| formula | space group | theory | result |
|---|---|---|---|
| Sc$_2$RhSi$_3$ | Cm | DFT-r2SCAN | average Bader charge of Sc 1.53 e; average Bader charge of Rh -1.59 e; average Bader charge of Si -0.49 e |
| SrAg$_2$Ga$_3$ | Cmcm | DFT-r2SCAN | average Bader charge of Sr 1.39 e; average Bader charge of Ag -0.44 e; average Bader charge of Ga -0.17 e |
| Fe5Co | P2/m | DFT-r2SCAN | average Bader charge of Fe 0.04 e; average Bader charge of Co -0.20 e |
| ScHf$_2$Sb | Cmcm | DFT-r2SCAN | average Bader charge of Sc 1.44 e; average Bader charge of Hf 0.26 e; average Bader charge of Sb -1.97 e |
| Ni$_2$VTeSe$_2$ | P2$_1$/m | r2SCAN+rVV10 | average Bader charge of Ni 0.06 e; average Bader charge of V 1.27 e; average Bader charge of Te -0.23 e; average Bader charge of Se -0.58 e |
| SrCu$_2$Ge$_2$ | I4/mmm | DFT-r2SCAN | average Bader charge of Sr 1.37 e; average Bader charge of Cu -0.14 e; average Bader charge of Ge -0.54 e |
| Pd$_3$CuGa$_2$ | Ibam | DFT-r2SCAN | average Bader charge of Pd -0.38 e; average Bader charge of Cu 0.06 e; average Bader charge of Ga 0.54 e |
| Pt3AuO6 | Cmmm | DFT-r2SCAN | average Bader charge of Pt 1.42 e; average Bader charge of Au 0.92 e; average Bader charge of O -0.86 e |
| Ni$_4$SbAs | Imma | DFT-r2SCAN | average Bader charge of Ni 0.00 e; average Bader charge of Sb 0.21 e; average Bader charge of As -0.21 e |
| K$_2$SrOsO$_5$ | Immm | DFT-r2SCAN | average Bader charge of K 0.83 e; average Bader charge of Sr 1.65 e; average Bader charge of Os 2.55 e; average Bader charge of O -1.17 e |
| TaAu5 | C2/m | DFT-r2SCAN | average Bader charge of Ta 1.40 e; average Bader charge of Au -0.28 e |
| ZnFe$_3$O(PO$_4$)$_3$ | P2$_1$/m | r2SCAN+U | average Bader charge of Zn 1.47 e; average Bader charge of Fe 2.00 e; average Bader charge of P 3.88 e; average Bader charge of O -1.47 e |
| LaYAuZn | F-43m | DFT-r2SCAN | average Bader charge of La 1.35 e; average Bader charge of Y 1.61 e; average Bader charge of Au -1.87 e; average Bader charge of Zn -1.09 e |
| NaPu(HF2)2F2 | P21/c | r2SCAN+U | average Bader charge of Na 0.91 e; average Bader charge of Pu 2.37 e; average Bader charge of H 0.74 e; average Bader charge of F -0.79 e |
| TlPdPuS$_3$ | Cmcm | DFT-r2SCAN | average Bader charge of Tl 0.63 e; average Bader charge of Pd 0.16 e; average Bader charge of Pu 1.88 e; average Bader charge of S -0.89 e |
| DyZn$_3$ | Pnma | DFT-r2SCAN | average Bader charge of Dy 1.50 e; average Bader charge of Zn -0.50 e |
| Nb$_3$Co$_8$Zn | R3m | DFT-r2SCAN | average Bader charge of Nb 0.98 e; average Bader charge of Co -0.38 e; average Bader charge of Zn 0.11 e |
| LaPdP | I4$_1$md | DFT-r2SCAN | average Bader charge of La 1.65 e; average Bader charge of Pd -0.63 e; average Bader charge of P -1.02 e |
| Bi3TiNbO9 | I4mm | DFT-r2SCAN | average Bader charge of Bi 2.00 e; average Bader charge of Ti 2.32 e; average Bader charge of Nb 2.90 e; average Bader charge of O -1.25 e |
| LiPbClF$_2$ | Cmcm | DFT-r2SCAN | average Bader charge of Li 0.92 e; average Bader charge of Pb 1.52 e; average Bader charge of Cl -0.75 e; average Bader charge of F -0.84 e |
| Mg$_2$ZnGa$_5$ | Pbam | DFT-r2SCAN | average Bader charge of Mg 1.59 e; average Bader charge of Zn -0.34 e; average Bader charge of Ga -0.57 e |
| KSr$_2$NbO$_5$ | Immm | DFT-r2SCAN | average Bader charge of K 0.85 e; average Bader charge of Sr 1.58 e; average Bader charge of Nb 2.83 e; average Bader charge of O -1.37 e |
| MnTaO$_4$ | C2/m | r2SCAN+U | average Bader charge of Mn 1.89 e; average Bader charge of Ta 3.00 e; average Bader charge of O -1.22 e |
| SrHgTi$_2$O$_6$ | C2/c | DFT-r2SCAN | average Bader charge of Sr 1.67 e; average Bader charge of Hg 1.03 e; average Bader charge of Ti 2.26 e; average Bader charge of O -1.20 e |
| GaSn$_4$ | C2/m | DFT-r2SCAN | average Bader charge of Ga -0.01 e; average Bader charge of Sn 0.00 e |
| InPaGe$_2$O$_8$ | I-4m2 | DFT-r2SCAN | average Bader charge of In 2.11 e; average Bader charge of Pa 3.12 e; average Bader charge of Ge 2.47 e; average Bader charge of O -1.27 e |
| AgVF$_6$ | P4$_2$/mcm | DFT-r2SCAN | average Bader charge of Ag 0.95 e; average Bader charge of V 2.61 e; average Bader charge of F -0.59 e |
| LaYRh$_2$In$_4$ | Amm2 | DFT-r2SCAN | average Bader charge of La 1.38 e; average Bader charge of Y 1.66 e; average Bader charge of Rh -1.29 e; average Bader charge of In -0.11 e |
| Rb$_2$AuAsS$_4$ | P2$_1$/m | r2SCAN+rVV10 | average Bader charge of Rb 0.83 e; average Bader charge of Au 0.08 e; average Bader charge of As 1.18 e; average Bader charge of S -0.73 e |
| CsFeF$_4$ | Pmma | r2SCAN+U | average Bader charge of Cs 0.93 e; average Bader charge of Fe 2.15 e; average Bader charge of F -0.77 e |
| Zr$_3$Zn | Pmma | DFT-r2SCAN | average Bader charge of Zr 0.41 e; average Bader charge of Zn -1.23 e |
| BaF | R-3m | DFT-r2SCAN | average Bader charge of Ba 0.91 e; average Bader charge of F -0.89 e |